Simulation summary

SCAN predicts that a sheet of ZrSnS2Se2 (+3% biaxial strain in its plane) has an ionisation energy of 6.44 eV.

CHGNet 0.3.0 (machine-learned potential) gives the scandium bismuth iron oxide ScBi₂FeO₆ in R3, rhombohedral a Hill shear modulus of 38.45 GPa, an aggregate Young's modulus Y (VRH) of 100.2 GPa, an elastic tensor component C11 of 160.0 GPa, an elastic tensor component C12 of 84.59 GPa, an elastic tensor component C13 of 50.69 GPa and an elastic tensor component C33 of 104.5 GPa.

GFN1-xTB (tight binding) gives B8N7P in Cm (+1.6% uniaxial strain along [100]) an atomic volume of 6.7 Å3/atom.

PBE+SOC gives cubic perovskite rubidium lead iodide a Poisson's ratio from the Hill-averaged bulk and shear moduli of 0.318, an isotropic aggregate V_P of 2.286 km/s, a transverse elastic wave velocity in the polycrystal of 1.180 km/s and a θ_D from the mean sound velocity of 105.3 K.